Computed values

Within r²SCAN, monoclinic yttria (C2/m) is found to have an isotropic average of the electronic dielectric tensor of 4.00, a mean static relative permittivity ε$_{s}$ of 20.3, a mean polar optical phonon energy of 65 meV and an average phonon energy ⟨ħω⟩ of 39 meV. As measured, Y2O3 (Ia-3) has an electronic permittivity of 3.72 (square of refractive index). As measured, Y2O3 (cubic, Ia-3) has a static permittivity of 15. Ba2LuTaO6 (Fm-3m) was studied in r²SCAN (remark: has imaginary modes), where its static ε$_{r}$ equals 37.9. Within PBEsol+SOC, Sr$_{2}$Pt$_{2}$Cu (Immm) is found to have a bulk resistivity at room temperature of 17.0 micro-ohm cm. Within HSE, the O 1s photoelectron line of Zn$_{2}$Ge$_{3}$O$_{8}$ (P4$_{3}$32) is found to have a BE relative to the VBM of 527.07 eV. Within r²SCAN, platinum(IV) sulfide (Fd$\bar{3}$m) (600 K) is found to have a median mean free path of heat-carrying phonons of 150 nm, a v$_{median}$ of heat-carrying phonons of 2.3 km s⁻¹ and a median lifetime of heat-carrying phonons of 66 ps. Bi2ZnB2O7 (Pba2) was studied in r²SCAN, where its refractive index for light polarized along the a axis equals 2.100, its refractive index n$_{b}$ (E ∥ b) equals 2.031 and its refractive index n$_{c}$ (E ∥ c) equals 2.068. TiCoGa$_{5}$ (P4/mmm) was studied in r²SCAN, where its T$_{c}$ (μ* = 0.10) equals 0.88 K and its T$_{c}$ (μ* = 0.16) equals 0.13 K. Within r²SCAN, Ag$_{2}$TiSnS$_{4}$ (Pmn2$_{1}$) is found to have a vibrational free energy at 50 K of 29 meV per atom, a vibrational free energy at 100 K of 23 meV per atom, a vibrational free energy at 200 K of -3 meV per atom, a vibrational free energy at 298 K of -39 meV per atom, a vibrational free energy at 600 K of -191 meV per atom and a vibrational free energy at 1000 K of -452 meV per atom.